Calculated properties

r2SCAN + spin-orbit coupling + Boltzmann transport with a constant mean free path run on MAX-phase Ti2GaN, crystal structure from r2SCAN (remark: the same calculation in r2SCAN missed its lab check) finished: ordinary weak-field Hall coefficient at 295 K (negative if electron-like) (field along a) = -2.76 ×10⁻¹⁰ m³/C, ordinary weak-field Hall coefficient at 295 K (negative if electron-like) (field along c) = -3.65 ×10⁻¹⁰ m³/C, ordinary weak-field Hall coefficient at 295 K (negative if electron-like) (averaged over directions) = -3.06 ×10⁻¹⁰ m³/C
r2SCAN + Boltzmann transport with a constant mean free path run on MgHg2 [I4/mmm], crystal structure from r2SCAN (remark: this method missed its lab check; a component's sign depends on the scattering that is assumed; the bands' parts of the mean Hall coefficient nearly cancel, so unequal scattering could change even its sign) finished: ordinary weak-field Hall coefficient at 295 K (negative if electron-like) (field along a) = 0.925 ×10⁻¹⁰ m³/C, ordinary weak-field Hall coefficient at 295 K (negative if electron-like) (field along c) = -2.10 ×10⁻¹⁰ m³/C, ordinary weak-field Hall coefficient at 295 K (negative if electron-like) (averaged over directions) = -0.082 ×10⁻¹⁰ m³/C
r2SCAN + spin-orbit coupling + Boltzmann transport with a constant relaxation time run on Hf5Ir3 [P63/mcm], r2SCAN structure (remark: the same calculation in r2SCAN missed its lab check on Hall coefficients for a constant mean free path; so anisotropic that a polycrystal's value can lie far from the mean) finished: ordinary weak-field Hall coefficient at 295 K (negative if electron-like) (field along a) = 0.197 ×10⁻¹⁰ m³/C, ordinary weak-field Hall coefficient at 295 K (negative if electron-like) (field along c) = -33.1 ×10⁻¹⁰ m³/C, ordinary weak-field Hall coefficient at 295 K (negative if electron-like) (averaged over directions) = -10.9 ×10⁻¹⁰ m³/C
r2SCAN + Boltzmann transport with electron-phonon scattering run on fluorite-type NbH2 [Fm-3m] (remark: this method missed its lab check on Hall coefficients for a constant mean free path) finished: ordinary weak-field Hall coefficient at 295 K (negative if electron-like) = -1.97 ×10⁻¹⁰ m³/C, phonon-limited Hall mobility at 295 K = 15 cm²/(V s)
PBEsol + Boltzmann transport with electron-phonon scattering run on SrTl [Pm-3m] (remark: the same calculation in r2SCAN missed its lab check on Hall coefficients for a constant mean free path; the phonons aren't converged) finished: ordinary weak-field Hall coefficient at 295 K (negative if electron-like) = 1.39 ×10⁻¹⁰ m³/C, phonon-limited Hall mobility at 295 K = 4.6 cm²/(V s)
LAK + Boltzmann transport with a constant relaxation time run on Nb3Te4 [P6_3/m], crystal structure from r2SCAN (remark: the same calculation in r2SCAN missed its lab check on Hall coefficients for a constant mean free path; without dispersion, so weakly bound layers or chains may lie too far apart; a component's sign depends on the scattering that is assumed; so anisotropic that a polycrystal's value can lie far from the mean; numerically unsure, as it hardly conducts in one direction) finished: ordinary weak-field Hall coefficient at 295 K (negative if electron-like) (field along a) = -9.98 ×10⁻¹⁰ m³/C, ordinary weak-field Hall coefficient at 295 K (negative if electron-like) (field along c) = 5.91 ×10⁻¹⁰ m³/C, ordinary weak-field Hall coefficient at 295 K (negative if electron-like) (averaged over directions) = -4.68 ×10⁻¹⁰ m³/C
r2SCAN + spin-orbit coupling + Boltzmann transport with a constant relaxation time run on rock-salt YSb [Fm-3m], r2SCAN structure (remark: the same calculation in r2SCAN missed its lab check on Hall coefficients for a constant mean free path; without dispersion, so weakly bound layers or chains may lie too far apart; the mean Hall coefficient's sign depends on the scattering that is assumed) finished: ordinary weak-field Hall coefficient at 295 K (negative if electron-like) = -7.24 ×10⁻¹⁰ m³/C
r2SCAN + spin-orbit coupling + Boltzmann transport with a constant mean free path run on BaAs3 [C2/m], r2SCAN-optimized geometry, lattice parameters a > b > c (remark: the same calculation in r2SCAN missed its lab check; without dispersion, so weakly bound layers or chains may lie too far apart; its Fermi surface is small, so slight doping could change this greatly; it has a gap, or nearly one, in some functional, so may be no metal; so anisotropic that a polycrystal's value can lie far from the mean) finished: ordinary weak-field Hall coefficient at 295 K (negative if electron-like) (averaged over directions) = -298 ×10⁻¹⁰ m³/C
r2SCAN + Boltzmann transport with a constant relaxation time run on CaNiIn2 [Cmcm], structure optimized with r2SCAN, axes chosen so that b > c > a (remark: this method missed its lab check on Hall coefficients for a constant mean free path; a component's sign depends on the scattering that is assumed) finished: ordinary weak-field Hall coefficient at 295 K (negative if electron-like) (field along a) = 0.875 ×10⁻¹⁰ m³/C, ordinary weak-field Hall coefficient at 295 K (negative if electron-like) (field along b) = 3.08 ×10⁻¹⁰ m³/C, ordinary weak-field Hall coefficient at 295 K (negative if electron-like) (field along c) = 0.064 ×10⁻¹⁰ m³/C, ordinary weak-field Hall coefficient at 295 K (negative if electron-like) (averaged over directions) = 1.34 ×10⁻¹⁰ m³/C
LAK + Boltzmann transport with a constant mean free path run on Mg3In [P6_3/mmc], crystal structure from r2SCAN (remark: the same calculation in r2SCAN missed its lab check; the mean Hall coefficient's sign depends on the scattering that is assumed) finished: ordinary weak-field Hall coefficient at 295 K (negative if electron-like) (field along a) = -0.619 ×10⁻¹⁰ m³/C, ordinary weak-field Hall coefficient at 295 K (negative if electron-like) (field along c) = -2.10 ×10⁻¹⁰ m³/C, ordinary weak-field Hall coefficient at 295 K (negative if electron-like) (averaged over directions) = -1.11 ×10⁻¹⁰ m³/C
PBEsol + Boltzmann transport with a constant relaxation time run on Ba2Cd3Bi4 [Cmce], r2SCAN structure, axes a < c < b (remark: the same calculation in r2SCAN missed its lab check on Hall coefficients for a constant mean free path; without dispersion, so weakly bound layers or chains may lie too far apart; the mean Hall coefficient's sign depends on the scattering that is assumed; may not be converged; so anisotropic that a polycrystal's value can lie far from the mean) finished: ordinary weak-field Hall coefficient at 295 K (negative if electron-like) (field along a) = 5.15 ×10⁻¹⁰ m³/C, ordinary weak-field Hall coefficient at 295 K (negative if electron-like) (field along b) = 0.236 ×10⁻¹⁰ m³/C, ordinary weak-field Hall coefficient at 295 K (negative if electron-like) (field along c) = -3.88 ×10⁻¹⁰ m³/C, ordinary weak-field Hall coefficient at 295 K (negative if electron-like) (averaged over directions) = 0.503 ×10⁻¹⁰ m³/C
HSE06 + Boltzmann transport with a constant mean free path run on L21 Ni2VGa, crystal structure from r2SCAN (remark: the same calculation in r2SCAN missed its lab check; the lattice has imaginary phonons at 295 K in one or more functionals) finished: ordinary weak-field Hall coefficient at 295 K (negative if electron-like) = 2.77 ×10⁻¹⁰ m³/C
LAK + Boltzmann transport with a constant relaxation time run on α-NbPd3, crystal structure from r2SCAN (remark: the same calculation in r2SCAN missed its lab check on Hall coefficients for a constant mean free path) finished: ordinary weak-field Hall coefficient at 295 K (negative if electron-like) (field along a) = 2.98 ×10⁻¹⁰ m³/C, ordinary weak-field Hall coefficient at 295 K (negative if electron-like) (field along c) = 4.33 ×10⁻¹⁰ m³/C, ordinary weak-field Hall coefficient at 295 K (negative if electron-like) (averaged over directions) = 3.43 ×10⁻¹⁰ m³/C
LAK + Boltzmann transport with a constant mean free path run on La2Ni5C3 [P4/mbm], crystal structure from r2SCAN (remark: the same calculation in r2SCAN missed its lab check) finished: ordinary weak-field Hall coefficient at 295 K (negative if electron-like) (field along a) = 31.4 ×10⁻¹⁰ m³/C, ordinary weak-field Hall coefficient at 295 K (negative if electron-like) (field along c) = 53.6 ×10⁻¹⁰ m³/C, ordinary weak-field Hall coefficient at 295 K (negative if electron-like) (averaged over directions) = 38.8 ×10⁻¹⁰ m³/C
LAK + Boltzmann transport with a constant relaxation time run on LiGe [I4_1/a], crystal structure from r2SCAN (remark: the same calculation in r2SCAN missed its lab check on Hall coefficients for a constant mean free path; its Fermi surface is small, so slight doping could change this greatly; a component's sign depends on the scattering that is assumed) finished: ordinary weak-field Hall coefficient at 295 K (negative if electron-like) (field along a) = -158 ×10⁻¹⁰ m³/C, ordinary weak-field Hall coefficient at 295 K (negative if electron-like) (field along c) = 71.2 ×10⁻¹⁰ m³/C, ordinary weak-field Hall coefficient at 295 K (negative if electron-like) (averaged over directions) = -81.9 ×10⁻¹⁰ m³/C
PBEsol + Boltzmann transport with a constant relaxation time run on LuGa3 [Pm-3m], r2SCAN structure (remark: the same calculation in r2SCAN missed its lab check on Hall coefficients for a constant mean free path) finished: ordinary weak-field Hall coefficient at 295 K (negative if electron-like) = -2.30 ×10⁻¹⁰ m³/C
PBEsol + Boltzmann transport with a constant mean free path run on marcasite-type CoAs2, crystal structure from r2SCAN, cell edges c, a, b in order of increasing length (remark: the same calculation in r2SCAN missed its lab check; a component's sign depends on the scattering that is assumed; so anisotropic that a polycrystal's value can lie far from the mean) finished: ordinary weak-field Hall coefficient at 295 K (negative if electron-like) (field along a) = 0.279 ×10⁻¹⁰ m³/C, ordinary weak-field Hall coefficient at 295 K (negative if electron-like) (field along b) = -0.086 ×10⁻¹⁰ m³/C, ordinary weak-field Hall coefficient at 295 K (negative if electron-like) (field along c) = -0.419 ×10⁻¹⁰ m³/C, ordinary weak-field Hall coefficient at 295 K (negative if electron-like) (averaged over directions) = -0.075 ×10⁻¹⁰ m³/C
r2SCAN + Boltzmann transport with a constant mean free path run on Pd7Se2 [P2_1/c], after r2SCAN structural relaxation, unit cell with b < a < c (remark: this method missed its lab check; the mean Hall coefficient's sign depends on the scattering that is assumed; the bands' parts of the mean Hall coefficient nearly cancel, so unequal scattering could change even its sign) finished: ordinary weak-field Hall coefficient at 295 K (negative if electron-like) (averaged over directions) = -0.453 ×10⁻¹⁰ m³/C
r2SCAN + Boltzmann transport with a constant mean free path run on Lu5Pt3 [P6_3/mcm], crystal structure from r2SCAN (remark: this method missed its lab check; a component's sign depends on the scattering that is assumed; the bands' parts of the mean Hall coefficient nearly cancel, so unequal scattering could change even its sign) finished: ordinary weak-field Hall coefficient at 295 K (negative if electron-like) (field along a) = 1.02 ×10⁻¹⁰ m³/C, ordinary weak-field Hall coefficient at 295 K (negative if electron-like) (field along c) = -1.10 ×10⁻¹⁰ m³/C, ordinary weak-field Hall coefficient at 295 K (negative if electron-like) (averaged over directions) = 0.313 ×10⁻¹⁰ m³/C
r2SCAN + spin-orbit coupling + Boltzmann transport with a constant mean free path run on B2 AuZn [Pm-3m], crystal structure from r2SCAN (remark: the same calculation in r2SCAN missed its lab check; the lattice has imaginary phonons at 295 K in one or more functionals) finished: ordinary weak-field Hall coefficient at 295 K (negative if electron-like) = 0.394 ×10⁻¹⁰ m³/C
PBEsol + Boltzmann transport with a constant mean free path run on YAgPb [P-62m], crystal structure from r2SCAN (remark: the same calculation in r2SCAN missed its lab check; so anisotropic that a polycrystal's value can lie far from the mean) finished: ordinary weak-field Hall coefficient at 295 K (negative if electron-like) (field along a) = -30.4 ×10⁻¹⁰ m³/C, ordinary weak-field Hall coefficient at 295 K (negative if electron-like) (field along c) = 84.3 ×10⁻¹⁰ m³/C, ordinary weak-field Hall coefficient at 295 K (negative if electron-like) (averaged over directions) = 7.83 ×10⁻¹⁰ m³/C
r2SCAN + spin-orbit coupling + Boltzmann transport with a constant relaxation time run on ScRe2 [P6_3/mmc], crystal structure from r2SCAN (remark: the same calculation in r2SCAN missed its lab check on Hall coefficients for a constant mean free path; the mean Hall coefficient's sign depends on the scattering that is assumed) finished: ordinary weak-field Hall coefficient at 295 K (negative if electron-like) (field along a) = 1.49 ×10⁻¹⁰ m³/C, ordinary weak-field Hall coefficient at 295 K (negative if electron-like) (field along c) = 6.38 ×10⁻¹⁰ m³/C, ordinary weak-field Hall coefficient at 295 K (negative if electron-like) (averaged over directions) = 3.12 ×10⁻¹⁰ m³/C
HSE06 + Boltzmann transport with a constant relaxation time run on fluorite-type PtGa2, crystal structure from r2SCAN (remark: the same calculation in r2SCAN missed its lab check on Hall coefficients for a constant mean free path) finished: ordinary weak-field Hall coefficient at 295 K (negative if electron-like) = 1.15 ×10⁻¹⁰ m³/C
r2SCAN + spin-orbit coupling + Boltzmann transport with a constant mean free path run on Pt5ZnAs [P4/mmm], crystal structure from r2SCAN (remark: the same calculation in r2SCAN missed its lab check) finished: ordinary weak-field Hall coefficient at 295 K (negative if electron-like) (field along a) = 7.95 ×10⁻¹⁰ m³/C, ordinary weak-field Hall coefficient at 295 K (negative if electron-like) (field along c) = 2.71 ×10⁻¹⁰ m³/C, ordinary weak-field Hall coefficient at 295 K (negative if electron-like) (averaged over directions) = 6.20 ×10⁻¹⁰ m³/C